Simulation summary

formula & symmetry & case & functional & N(E) within ~0.2 eV of E$_{F}$ [states/eV per atom] & mean Fermi velocity ⟨v$_{F}$⟩ [10⁵ m/s] & direction-averaged Drude plasma frequency [eV] & bulk resistivity × MFP, directional mean [10⁻¹⁶ Ω m²] & shearing stress [GPa] & expt. \\
\hline
Ag & Fm-3m & +3% shear strain between [001] and [110] & PBE & 0.274 & 13.91 & 8.972 & 8.729 & 0.650 & unstrained Ag (Fm-3m): plasma energy 9.2 eV (Drude fit with constant interband permittivity) \\